DFT results

InGaS2 (P3m1) was studied in PBEsol+D3(BJ), where its calculated bandgap energy equals 1.0 eV.
Within r2SCAN+D3(BJ)-ATM, CH8AsN3O4 (P21/c, #14) (at 2 GPa) is found to have a calculated bandgap energy of 4.6 eV.
Within r2SCAN+D3(BJ), Hf2PtS4Se2 (Cm) is found to have a calculated bandgap energy of 1.1 eV.
Within RS-DDH, RbFeF6 (R-3) (on the lattice of KFeF6) is found to have a calculated bandgap energy of 5.2 eV.